Simulation summary

Compound	Space group	Case	Functional	Remark	Result
amorphous SiO2 with 4.1 OH per nm²	-	O atom (in C4H11O3Si; bonded to H and Si; donating an H bond to O) of the adsorbed product of the step O-Si(OEt)3* + H2O → O-Si(OH)(OEt)2* + EtOH (earlier: Si(OEt)4 binds at O-H and loses OEt as EtOH), coverage 0.69 per nm²	r2SCAN on r2SCAN+rVV10 geometries	one small patch, and a learned potential made the glass; the surface is metastable, as it has a lower form; the product may have lower forms	Bader charge of O (ground state) -1.51 e; Bader charge of O (with the core hole, counting its charge) -0.87 e; adsorbate's gain of Bader electrons with the core hole (which overstates the charge transfer) 0.12
thermal ALD of Ru on Ru(0001) from Ru(CH2CHCHCH2)(CO)3, then O2, then H2	-	doses: 10 Pa for 2 s then 100 Pa for 10 s then 100 Pa for 10 s, with 5 s purges	a mean-field microkinetic model on r2SCAN+rVV10//rev-vdW-DF2 (worse than guessing on published processes)	this model missed its lab check; the precursor already loosens a ligand as it lands; the model has no sink for the precursor's carbon, so any that stays limits growth	lowest temperature of the ALD window (scanned from 50 to 400 °C) 150 °C
amorphous In-Ga-Zn-O (In:Ga:Zn = 2:2:1)	-	Zn atom (bonded to 4 O at 1.87 to 2.12 Å), defect-free, melt-quenched sample 7	r2SCAN with semicore states	such values missed their lab check; a learned potential made the glass	quadrupole coupling C_Q of ⁶⁷Zn 29.1 MHz
cubic Cu	Fm-3m, #225	B interstitial defect, periodic simulation cell of 108 sites	DFT-r2SCAN	the lone B has another site of nearly the same energy	Bader charge of B -0.25 e; shortest B-Cu distance 1.94 Å; coordination number of B 6; relaxation volume 10.2 Å³; isotropic value of the elastic dipole tensor 10.4 eV